| formula | space group | case | method | remark | result |
|---|---|---|---|---|---|
| SrCa3Ti3VN8 | Pmm2 | - | r²SCAN | - | density 3.95 g/cm³; energy above competing phases 48 meV/atom; cohesive energy 5.61 eV/atom; states at Fermi level 0.08 per eV per atom |
| BaZrSe3 | Pnma | - | the Wannier-Mott model (on r2SCAN's masses and permittivity) | by the Wannier-Mott model | theoretical binding energy of the exciton that the optical gap counts 0.02 eV |
| La12CoNi6 | Im-3 | j: 0.3, double counting: fixed, bands: pbesol, kelvin: 600 | PBEsol+DMFT at 600 K with J = 0.3 eV and a fixed double counting | - | magnetic ions' share of the states at the poorer edge of the gap by DMFT, taken as 0 if there is no gap or a wide band sets it 0.00 % |
| Ni7Fe22O40 | C2 | - | r2SCAN+U | - | density 5.19 g/cm³; energy above competing phases 16 meV/atom |